Simulation summary

At the PBEsol level, hexagonal SnAgSc (space group P-6m2, #187) (in the ScAgGa lattice) shows a mean nearest-neighbour (NN) spacing of 2.712 Å and an average of the 3 shortest interatomic distances from the Sn site of 2.565 Å.
According to HSE06, tetragonal rutile stannic oxide ([110] axis strained by +1.6%, remaining dimensions unchanged) has a mean nearest-neighbour (NN) spacing of 2.063 Å, a shortest bond length from O to its first coordination sphere of 2.057 Å and a maximum first-shell O–neighbour separation r<sub>max</sub> of 2.093 Å.
According to r2SCAN, wurtzite magnesium selenide ([1-100] axis strained by +2.25%, remaining dimensions unchanged) has a mean nearest-neighbour (NN) spacing of 2.589 Å, a shortest bond length from Mg to its first coordination sphere of 2.589 Å and a maximum first-shell Mg–neighbour separation r<sub>max</sub> of 2.597 Å.
According to r2SCAN, hexagonal TiS (titanium(II) sulfide) (space group P-6m2, #187) ([1-100]–[0001] shear strain: +2.25%) has a mean nearest-neighbour (NN) spacing of 2.450 Å, a shortest bond length from S to its first coordination sphere of 2.450 Å and a maximum first-shell S–neighbour separation r<sub>max</sub> of 2.505 Å.
At the r2SCAN level, trigonal InAl<sub>5</sub>As<sub>6</sub> (space group P-31m, #162) ([1-100] axis strained by -3%, remaining dimensions unchanged) shows a mean nearest-neighbour (NN) spacing of 2.603 Å, a shortest bond length from Al to its first coordination sphere of 2.573 Å and a maximum first-shell Al–neighbour separation r<sub>max</sub> of 2.697 Å.
According to r2SCAN, cubic PbCoNb (space group F-43m, #216) (in the NbIrPb lattice) has a mean nearest-neighbour (NN) spacing of 2.723 Å and an average of the 8 shortest interatomic distances from the Co site of 2.723 Å.
At the r2SCAN level, tetragonal Cu<sub>2</sub>Si (space group P4/nmm, #129) (in the Ni<sub>2</sub>Si lattice) shows a mean nearest-neighbour (NN) spacing of 2.309 Å and an avg. 1NN shell distance (Cu site) of 2.430 Å.
At the r2SCAN level, orthorhombic AlAuCaSr (space group Amm2, #38) (in the SrCaAuZn lattice) shows a mean nearest-neighbour (NN) spacing of 2.896 Å and an average of the 2 shortest interatomic distances from the Al site of 2.586 Å.
According to HSE06, monoclinic ZnCu<sub>2</sub>GeS<sub>3</sub>Te (space group Cm, #8) ([001]–[010] shear strain: +3%) has a mean nearest-neighbour (NN) spacing of 2.326 Å, a shortest bond length from Cu to its first coordination sphere of 2.316 Å and a maximum first-shell Cu–neighbour separation r<sub>max</sub> of 2.584 Å.
According to r2SCAN+D3(BJ), rhombohedral Sb<sub>4</sub>S<sub>3</sub>SeTe<sub>2</sub> (space group R3m, #160) ([11-20]–[1-100] shear strain: +1.8%) has a mean nearest-neighbour (NN) spacing of 2.798 Å, a shortest bond length from Sb to its first coordination sphere of 2.638 Å and a maximum first-shell Sb–neighbour separation r<sub>max</sub> of 3.143 Å.
According to r2SCAN, tetragonal Li<sub>5</sub>PSe (space group P4/mmm, #123) (in the Li<sub>5</sub>PS lattice) has a mean nearest-neighbour (NN) spacing of 2.508 Å and an average of the 8 shortest interatomic distances from the Se site of 2.487 Å.
At the r2SCAN level, tetragonal SnCdGe<sub>2</sub>P<sub>4</sub> (space group I-4, #82) (in the CdZnGe<sub>2</sub>P<sub>4</sub> lattice) shows a mean nearest-neighbour (NN) spacing of 2.346 Å and an average of the 4 shortest interatomic distances from the Sn site of 2.522 Å.
According to PBEsol, La2Pt2Hg (space group Immm) (on the lattice of La2Pt2Zn) has a mean nearest-neighbour (NN) spacing of 2.805 Å and an average of the 4 shortest interatomic distances from the Hg site of 2.722 Å.
At the r2SCAN level, Sc2CdO4 (space group R3m) (on the lattice of Sc2ZnO4) shows a mean nearest-neighbour (NN) spacing of 2.021 Å and an average of the 4 shortest interatomic distances from the Cd site of 2.112 Å.
According to r2SCAN, tetragonal WZn<sub>2</sub>CdAs<sub>4</sub> (space group I-42m, #121) (in the MgZn<sub>2</sub>WAs<sub>4</sub> lattice) has a mean nearest-neighbour (NN) spacing of 2.440 Å and an average of the 4 shortest interatomic distances from the Cd site of 2.663 Å.
At the r2SCAN+rVV10 level, monoclinic NiSiS<sub>3</sub> (space group C2/m, #12) (in the PdSiS<sub>3</sub> lattice) shows a mean nearest-neighbour (NN) spacing of 2.159 Å and an average of the 4 shortest interatomic distances from the Ni site of 2.226 Å.
At the r2SCAN level, tetragonal InRh<sub>2</sub>Fe (space group P4/mmm, #123) ([100] axis strained by -4.5%, remaining dimensions unchanged) shows a mean nearest-neighbour (NN) spacing of 2.609 Å, a shortest bond length from In to its first coordination sphere of 2.736 Å and a maximum first-shell In–neighbour separation r<sub>max</sub> of 3.135 Å.
According to r2SCAN, orthorhombic BiInO<sub>4</sub> (space group Cmmm, #65) ((001) in-plane biaxial strain of +1.5%, no out-of-plane cell relaxation) has a mean nearest-neighbour (NN) spacing of 2.122 Å, a shortest bond length from O to its first coordination sphere of 2.088 Å and a maximum first-shell O–neighbour separation r<sub>max</sub> of 2.220 Å.
At the r2SCAN level, orthorhombic Mo<sub>3</sub>ZrCN<sub>3</sub> (space group Amm2, #38) (in the ZrNb<sub>3</sub>CN<sub>3</sub> lattice) shows a mean nearest-neighbour (NN) spacing of 2.169 Å and an average of the 6 shortest interatomic distances from the Mo site of 2.241 Å.
At the r2SCAN level, rhombohedral W<sub>4</sub>Ta (space group R-3m, #166) ((11-20) in-plane biaxial strain of +2%, no out-of-plane cell relaxation) shows a mean nearest-neighbour (NN) spacing of 2.770 Å, a shortest bond length from Ta to its first coordination sphere of 2.789 Å and a maximum first-shell Ta–neighbour separation r<sub>max</sub> of 2.849 Å.
At the r2SCAN level, orthorhombic AlTaO<sub>4</sub> (aluminium tantalate) (space group Cmmm, #65) (in the GaTaO<sub>4</sub> lattice) shows a mean nearest-neighbour (NN) spacing of 1.979 Å and an average of the 6 shortest interatomic distances from the Al site of 1.978 Å.
According to PBEsol, rhombohedral ZnYAsO (space group R-3m, #166) (in the YZnPO lattice) has a mean nearest-neighbour (NN) spacing of 2.296 Å and an average of the 4 shortest interatomic distances from the As site of 2.428 Å.
At the r2SCAN level, CaCu4As2 (space group R-3m) (+4.5% shear strain between [0001] and [1-100]) shows a mean nearest-neighbour (NN) spacing of 2.499 Å, a shortest bond length from Cu to its first coordination sphere of 2.413 Å and a maximum first-shell Cu–neighbour separation r<sub>max</sub> of 3.141 Å.
According to HSE06, CsKH2Br4 (space group I422) (on the lattice of CsKH2Cl4) has a mean nearest-neighbour (NN) spacing of 2.130 Å and an avg. 1NN shell distance (Br site) of 1.685 Å.